When Ge at the Al position adjacent to Li at the Al position in AlN (charge +1, spin 1, about C1 symmetry, nucleus: Al with 4 N at 1.87 to 1.89 Å, 1.89 Å from the atom with the most spin, mean of 2 alike) is calculated with PBEsol on HSE06 geometries (remark: the ground state is unsure; the isotropic part lacks core polarization), the isotropic ²⁷Al hyperfine coupling a is -9.82 MHz and the axial ²⁷Al hyperfine coupling b (A∥ = a + 2b) is 0.49 MHz.